First-principles data

formula, system, functional, WBI(Si–F_leaving), IAO partial charge of the central Si [e], intrinsic atomic orbital (IAO) charge of the departing fluorine [e], WBI of the forming Si–O bond
first transition state in the aqueous cleavage of the Si-F bond of Si(OH)3-F by acid hydrolysis with H3O⁺, "1 further explicit water, etchant at 1 mol/L, associative path; at this point: Si-O forms", ωB97M-V/SMD//B3LYP-D4, 0.60, 2.00, -0.60, 0.14